Calculated properties

formula	system	method	remark	(+4/+3) charge transition level above the a-InGa₃Zn₂O₈ VBM [eV]
C on O's site with added H near the interface of amorphous Al2O3 on amorphous InGa3Zn2O8	5.9 Å into the amorphous InGa3Zn2O8 from interface 1	HISS	one site in one model; a metastable level in HSE06; the passivant doesn't stay bonded at the defect; includes a wider rearrangement of the stack; the same calculation in HSE06 missed its lab check	1.69
near-interface C_O plus H in an a-HfO₂/a-InGa₃Zn₂O₈ stack	d_int = 1.9 Å (in a-InGa₃Zn₂O₈, from interface #1)	HISS	one site in one model; a metastable level in HSE06; the passivant doesn't stay bonded at the defect; includes a wider rearrangement of the stack; a lower state of another sort isn't counted; its depth differs with its charge; the same calculation in HSE06 missed its lab check	2.50